{"compound": "Pd9In2Te", "space_group": "P4/mmm", "method": "r²SCAN", "occupation n_4d per Pd atom": 9.3, "occupied Pd 4d band centre relative to EF [eV]": -2.57, "occupation n_5s per In atom": 1.1, "occupied In 5s band centre relative to EF [eV]": -5.90, "occupation n_5p per In atom": 1.9, "occupied In 5p band centre relative to EF [eV]": -3.63}